{"compound": "Ru(0001)/amorphous SiO2/Ru(0001) with an excess of 1.1 O atoms nm⁻²", "system": "mean line of the regular Ru atoms inside the electrode in a stack", "method": "PBEsol ΔSCF on r²SCAN geometries", "remark": "one small model of the interface", "difference of the Ru 3d binding energy from that of gaseous RuO4 (the solid's counted from the Fermi level, and the gas's from the vacuum level) [eV]": -14.59}
{"compound": "amorphous HfO2 sandwiched between two Ru(0001) electrodes", "system": "Ru atom (bonded to 1 O at 2.42 Å and 9 Ru at 2.56 to 2.84 Å; in the electrode's outer plane) in a stack", "method": "r²SCAN ΔSCF", "remark": "atoms' shifts narrowly missed their lab check; one small model of the interface; the stack has a lower, rebuilt form", "difference of the Ru 3d binding energy from that of gaseous RuO4 (the solid's counted from the Fermi level, and the gas's from the vacuum level) [eV]": -15.52, "core-level Ru 3d binding-energy shift (relative to the mean line inside the electrode) [eV]": -0.39}